Within PBEsol, LaRu2Ga2B (P4/mmm, tetragonal) is found to have an incompressibility of 152 GPa.